Calculated properties

With r2SCAN with HSE06 band edges, we obtain for the point defect Si_In in bixbyite indium oxide (Wyckoff position 8a (0, 0, 0)) (remark: further charges may be stable) a transition level ε(0/+1) measured down from the CBM of 0.03 eV.

With r2SCAN with HSE06 band edges, we obtain for the point defect N_O in potassium triniobate in Cmcm (4c site (0, 0.28, 0.25)) a transition level ε(0/+1) measured from the VBM of 1.09 eV, a transition level ε(0/+1) measured down from the CBM of 3.03 eV, a transition level ε(-1/0) measured from the VBM of 1.55 eV and a transition level ε(-1/0) measured down from the CBM of 2.57 eV.

With PBE0, we obtain for the La_Zr–N_O pair in HZO in Pc (ordered alloy) a transition level ε(+1/+2) measured from the VBM of 2.16 eV, a transition level ε(0/+1) measured from the VBM of 2.32 eV and a transition level ε(-2/0) measured from the VBM of 2.69 eV.

With r2SCAN meta-GGA, we obtain for a dilute Sr solute in HfRh in Pm-3m (remark: it replaces Hf) a dissolution energy at saturation of 1.07 eV and a volume change of 12.0 Å³ per solute atom.

Calculations on Mg on Bi's site in BiMg2O2(PO4) in Pnma with r2SCAN with HSE06 band edges yield a zero-phonon line for electron capture in charge state 0 of 3.57 eV, a lattice reorganization energy λ (e⁻ capture, initial q = 0) of 1.11 eV, a mean phonon energy ħω for electron capture at q = 0 of 59 meV, a Huang–Rhys factor (lower bound) for electron capture in the 0 charge state of 18.7, a classical energy barrier to non-radiative electron capture by the defect in charge state 0 of 1.36 eV and a luminescence peak if a centre of charge 0 captures an electron radiatively of 2.46 eV.

With r2SCAN meta-GGA, we obtain for the neutral point defect V_Ta in Ta2Ba4O9 in P63/m (under tantalum-rich conditions) an energy of formation of 13.93 eV.

With r2SCAN meta-GGA, we obtain for a C14 Co2Nb(10-11) slab (top layer Nb, then 2 Co) a work function φ of 4.21 eV.

Calculations on a MoInO4(100) slab in Cmmm (top layer O, then InMoO2) with r2SCAN+U yield an energy separation of unfilled surface states below the conduction-band bottom of 0.86 eV and a directionally averaged tensile surface stress of 1.2 N/m.

With r2SCAN meta-GGA, we obtain for a La4CaSi3O13(10-10) slab in P63 (top layer O, then O and SiO) a perpendicular relaxation of the outermost oxygen atoms away from the slab's central plane of -0.26 Å.

With r2SCAN+rVV10 with HSE06 band edges, we obtain for the point defect F_Se in Al2Ag2TeSe3 in C2 (4c site (0.25, 0.27, 0.71)) a transition level ε(-1/+1) measured from the VBM of 1.39 eV and a transition level ε(-1/+1) measured down from the CBM of 0.81 eV.

With HSE06 hybrid DFT, we obtain for C on Al's site next to Si on Al's site in alpha-Al2O3 in R-3c a transition level ε(-1/0) measured from the VBM of 5.59 eV and a transition level ε(-1/0) measured down from the CBM of 2.51 eV.

With r2SCAN meta-GGA, we obtain for a Mg5CuO6(131) slab in C2/m (top layer Mg5CuO6, then Mg5CuO6) a surface energy σ of 1.04 J m-2.

Calculations on a random solid solution of Cr0.062Mg0.938O in Fm-3m with r2SCAN meta-GGA yield an enthalpy of formation of -2.88 eV per atom.

Calculations on a random solid solution of YAl0.125V0.875O3 in Pnma with r2SCAN+U yield a mean absolute spin magnetic moment within V atomic spheres of 1.52 μB.

With r2SCAN+U, we obtain for the (011) surface of NiCrO4 in Cmcm (ending in 4 O over Cr) a Ni magnetic moment (topmost sites, within atomic spheres) of 1.63 μB.

With r2SCAN+rVV10, we obtain for a (H3O)Al(H5O2)F5·2H2O(010) slab in Pc (top layer half a layer of H4F2, then 2 H) a perpendicular relaxation of the outermost fluorine atoms away from the slab's central plane of -0.11 Å.

With r2SCAN meta-GGA, we obtain for an YAsP4(100) slab in P21/m (top layer Y, then As) a surface energy σ of 0.79 J m-2.

With r2SCAN meta-GGA, we obtain for a magnesium scandium sulfide thiospinel(111) slab (top layer half a layer of Sc, then Mg, from the bulk band edges) an ionization potential (IP) of 5.54 eV.

With r2SCAN with HSE06 band edges, we obtain for the point defect N_O in PdBaTeO6 in P312 a 0–0 transition energy for hole capture starting from charge state -1 of 2.56 eV, a lattice relaxation energy for hole capture by the -1 charge state of 0.71 eV, a mean phonon energy ħω for hole capture at q = -1 of 52 meV, a lower limit of the Huang-Rhys parameter for hole capture at q = -1 of 13.6, a classical NMP hole-capture barrier (initial charge state -1) of 1.19 eV and a peak emission energy E_em for hole capture at charge -1 (if radiative) of 1.84 eV.

Calculations on the (10-11) surface of ScCrN2 in R-3m (ending in half a plane of N over half a plane of Cr, half a plane of N and Sc, from the bulk band edges) with HSE06 hybrid DFT yield an ionization potential (IP) of 5.48 eV.

With r2SCAN meta-GGA, we obtain for a Fe2GdSi2(101) slab in I4/mmm (top layer half a layer of Gd, then Fe) a Gd magnetic moment (topmost sites, within atomic spheres) of 7.08 μB.

With r2SCAN with HSE06 band edges, we obtain for the point defect H_i in dolomite-type barium titanium borate in R-3 (growth conditions giving the lowest defect formation energy) (remark: The perfect crystal gains by a distortion that a defect or a carrier set off in another calculation, so it is probably unstable at 0 K, and these numbers are for the undistorted form) a defect formation energy at the valence band maximum (q = +1) of -1.78 eV, a defect formation energy at the valence band maximum (q = 0) of 1.46 eV and a defect formation energy at the valence band maximum (q = -1) of 4.92 eV.

Calculations on a random solid solution of Cu3V0.5As1.5O8 in P-1 with r2SCAN meta-GGA yield an enthalpy of formation of -1.24 eV per atom.

Calculations on the point defect N_Si in MgSi2B12 in Pnma (4c site (0.08, 0.25, 0.87), most favorable growth conditions for this defect) with r2SCAN with HSE06 band edges yield a defect formation energy at the valence band maximum (q = +1) of 2.91 eV, a defect formation energy at the valence band maximum (q = 0) of 4.30 eV and a defect formation energy at the valence band maximum (q = -1) of 6.21 eV.

With r2SCAN with HSE06 band edges, we obtain for the point defect S_Zn in Zn3TeS2 in Cc (Wyckoff position 4a (0.04, 0.4, 0.03)) a zero-phonon line for electron capture in charge state -1 of 0.91 eV, a lattice reorganization energy λ (e⁻ capture, initial q = -1) of 0.31 eV, a mean phonon energy ħω for electron capture at q = -1 of 26 meV, a Huang–Rhys factor (lower bound) for electron capture in the -1 charge state of 12.2, a classical energy barrier to non-radiative electron capture by the defect in charge state -1 of 0.29 eV and a luminescence peak if a centre of charge -1 captures an electron radiatively of 0.60 eV.

With r2SCAN meta-GGA, we obtain for an IrMg6(110) slab in Cmcm (top layer Mg, then 2 Mg) a directionally averaged tensile surface stress of 0.3 N/m.

With r2SCAN meta-GGA, we obtain for an In4AuRh(100) slab in P4/mmm (top layer half a layer of AuIn2, then RhIn2) a directionally averaged tensile surface stress of 0.9 N/m.

Calculations on a palmierite-type strontium orthovanadate(0001) slab (top layer Sr, then 3 O, from the bulk band edges) with HSE06 hybrid DFT yield an electron affinity (EA) of 0.08 eV.

Calculations on the (010) surface of ScO in Pmmn (ending in ScO over O) with r2SCAN meta-GGA yield a work function φ of 2.71 eV.

With r2SCAN meta-GGA, we obtain for a Nb3TiS6(0001) slab in P6322 (top layer half a layer of Ti, then 3 S) a directionally averaged tensile surface stress of -0.1 N/m.

Calculations on the point defect Al_Zn in GaZnLa3Se7 in P63 with r2SCAN+rVV10 with HSE06 band edges yield a zero-phonon line for electron capture in charge state +1 of 1.24 eV, a lattice reorganization energy λ (e⁻ capture, initial q = +1) of 0.57 eV, a mean phonon energy ħω for electron capture at q = +1 of 15 meV, a Huang–Rhys factor (lower bound) for electron capture in the +1 charge state of 37.6, a classical energy barrier to non-radiative electron capture by the defect in charge state +1 of 0.19 eV and a luminescence peak if a centre of charge +1 captures an electron radiatively of 0.67 eV.

Calculations on Ta on Mo's site in Cu2MoO4 in Fddd with r2SCAN with HSE06 band edges yield an unpaired-electron count n_unp at a net charge of 0 of 1 and an unpaired-electron count n_unp at a net charge of -1 of 0.00.